Simulation summary

Calculations on tetragonal TaTiGaO6 in P4_2nm with r2SCAN meta-GGA yield a theoretical Kane energy of the transition across the least direct gap of 0.00 eV.
Calculations on alpha-V2O5 in Pmmn with r²SCAN+U yield a theoretical Kane energy of the transition across the least direct gap of 0.00 eV, a theoretical height of the onset of absorption above the band gap of 0.42 eV, a birefringence at 589 nm of 0.207 and a refractive index at 589 nm of 2.62. Experimentally, it has a refractive index of 2.42.
Calculations on orthorhombic CuC2N3 (copper(I) dicyanamide) in Cmcm with r2SCAN meta-GGA yield a theoretical Kane energy of the transition across the least direct gap of 1.82 eV.
Calculations on tetragonal CdAg2SiTe4 in I-42m with r2SCAN meta-GGA yield a theoretical Kane energy of the transition across the least direct gap of 3.92 eV.
With r²SCAN+rVV10, we obtain for tetragonal In5AgTe8 in P-42m (gap: HSE06, wavelength: 589, thickness: 500) a theoretical Kane energy of the transition across the least direct gap of 3.40 eV.
With r2SCAN meta-GGA, we obtain for monoclinic hafnia (gap: HSE06, wavelength: 589, thickness: 500) a theoretical Kane energy of the transition across the least direct gap of 0.54 eV.
Calculations on monoclinic GaZnLiSe3 in Cm with r²SCAN+rVV10 yield a theoretical Kane energy of the transition across the least direct gap of 1.87 eV.
With r²SCAN+U, we obtain for hexagonal V3Zn2O8 in P6_3mc a theoretical Kane energy of the transition across the least direct gap of 0.14 eV, a theoretical height of the onset of absorption above the band gap of 0.01 eV, a birefringence at 589 nm of 0.266 and a refractive index at 589 nm of 2.61.